First-principles data

crystal  symmetry  theory  polycrystalline Poisson's ratio ν (Hill average)  longitudinal acoustic velocity (polycrystalline average) [km s⁻¹]  transverse acoustic velocity v<sub>T</sub> in polycrystalline form [km s⁻¹]  Debye temperature derived from elastic moduli [K]
cubic FeCoNi<sub>6</sub>  Fm-3m, cubic  EAM (force field)  0.308  5.566  2.930  438.7
TiTaWAl  F-43m  PBEsol  0.354  4.902  2.327  308.9
cubic CsRbNb<sub>2</sub>N<sub>4</sub>  F-43m, cubic  PBEsol  0.383  5.527  2.405  290.3
Pt3Al  Pm-3m  PBEsol  0.315  4.765  2.474  337.9